Simulation summary

r2SCAN+rVV10 gives the reaction O-SiMe3* + AlMe2(OiPr) → O-AlMe(OiPr)* + SiMe4 (inhibitor's displacement; following O-H* + SiMe3(NMe2) → O-SiMe3* + HNMe2; the grafted Si is bonded to one O of the surface) on α-cristobalite SiO2(101) with 4.9 single silanols per nm² (1.63 nm² cell) (remark: not checked against measurements; a higher saddle may lie on the way) an activation barrier relative to the adsorbed state of 1.94 eV, an energy of the transition state above the separated reactants of 0.32 eV and a reverse activation barrier measured from the adsorbed final state of 2.09 eV.
r2SCAN+rVV10 predicts that the reaction SiH2Cl* → SiH* + HCl(g) (elimination from an adsorbed fragment; the group's Cl leaves with one of its own H atoms) at the two atoms of one dimer (Si-SiH2Cl and Si-H) on otherwise H-covered Si(001)-2×1 (2.36 nm² cell) (remark: not checked against measurements) has an energy barrier measured from the start of the path of 2.90 eV and a reverse activation barrier measured from the adsorbed final state of 0.26 eV.